| compound | case | method | remark | shift of the electron barrier (positive if the effective work function rises) [eV] |
|---|---|---|---|---|
| interstitial F in a stack of orthorhombic Hf0.5Zr0.5O2 between TiN(111) electrodes with 5.6 more O per nm² | 1.6 Å inside the electrode from interface 1, 6.3×10¹³ per cm² | LAK | one site in one model; the defect moves or rebonds away from this site; the oxide holds a little charge at the Fermi level; only its sign was checked against measurements | 0.10 |
| O_i in a supercell of amorphous Al2O3 between TiN(001) electrode slabs | 2.0 Å from the outermost electrode layer at interface 2, areal density 8.6×10¹³ cm⁻² | HSE06 | one site in one model; includes a wider rearrangement of the stack; only its sign was checked against measurements | 0.07 |